{"compound": "GaAlN2", "space_group": "No. 166", "system": "+1.6% uniaxial strain along [0001]", "method": "PBEsol", "volume [Å³/atom]": 9.0}
{"compound": "SrCd2As2", "space_group": "No. 12", "method": "PBEsol", "calculated band gap [eV]": 0.16}
{"compound": "HgZnSe2", "space_group": "No. 160", "method": "optB88-vdW", "remark": "without LO-TO splitting", "highest zone-center phonon [cm-1]": 196}
{"compound": "AlGaSb2", "space_group": "No. 115", "method": "r2SCAN+D3(BJ)", "calculated band gap [eV]": 0.75}
{"compound": "chalcopyrite-type LiPN2", "method": "PBEsol", "shear modulus (Hill average) [GPa]": 97.99, "Young's modulus (Hill average) [GPa]": 237.7, "elastic constant C11 [GPa]": 262.7, "elastic constant C12 [GPa]": 24.99, "elastic constant C13 [GPa]": 117.1}
{"compound": "MgZnSSe", "space_group": "No. 156", "method": "PBEsol", "lowest optical phonon at the zone centre (negative if imaginary) [cm⁻¹]": 58.79, "mean lattice thermal conductivity at 300 K [W/(m K)]": 10.70, "lattice thermal conductivity across the c axis at 300 K [W/(m K)]": 11.10, "lattice thermal conductivity along the c axis at 300 K [W/(m K)]": 9.886, "mean lattice thermal conductivity at 300 K with a single isotope of each element [W/(m K)]": 11.33}
{"compound": "Hf3ZrN4", "space_group": "P-6m2", "method": "PBEsol", "formation energy [eV/atom]": -1.86}
{"compound": "TiAgAl2", "space_group": "No. 187", "method": "PBEsol", "formation energy [eV/atom]": -0.24}
{"compound": "Si", "system": "at 2 GPa", "experiment": "Si (Fd-3m) at ambient pressure: C11 = 165.6 GPa (300 K), C44 = 79.6 GPa (single crystal, 298 K, adiabatic); Si (cubic, Fd-3m) at ambient pressure: C12 = 63.9 GPa (single crystal, 298 K); Si (diamond cubic, Fd-3m) at ambient pressure: shear modulus = 63.7 GPa (300 K, square root of c44(c11-c12)/2 from single-crystal constants); Si (diamond, Fd-3m) at ambient pressure: Young's modulus = 160 GPa", "method": "PBE", "shear modulus (Hill average) [GPa]": 63.47, "Young's modulus (Hill average) [GPa]": 156.4, "elastic constant C11 [GPa]": 161.8, "elastic constant C12 [GPa]": 65.26, "elastic constant C44 [GPa]": 76.23}
{"compound": "CaAlSiH", "space_group": "P3m1", "system": "-2% biaxial strain in the (0001) plane", "method": "revPBE+D3(BJ)", "electron effective mass [m_e]": 0.35}
{"compound": "Nb2WCN2", "space_group": "P3m1", "method": "PET-MAD-S 1.6 (machine-learned potential)", "remark": "without LO-TO splitting", "highest zone-center phonon [cm-1]": 687}
{"compound": "orthorhombic TlI", "experiment": "formation enthalpy = -0.6416 eV/atom (298 K)", "method": "revTPSS", "formation energy [eV/atom]": -0.69}